Q: What does r2SCAN meta-GGA give for the recoil ejection of H3O from the surface of amorphous HfO2 with 6.7 OH per nm², then modified (added HCl: 6.7 per nm²) (kick along the outward normal to the group H3O as a whole, which has no covalent bonds to the surface and whose O lies 0.41 Å below the highest atom, 1.19 nm² cell at 0 K) (remark: a learned potential made the glass)?
A: The mean oxygen-hydrogen bond length within the group before the kick is 1.04 Å, the H-O distance at its nearest contact with the surface (before the kick) is 1.32 Å, the total Bader charge of the group before recoil is 0.73 e and the net atomic charge from Bader analysis of the O atom about to be kicked is -1.38 e.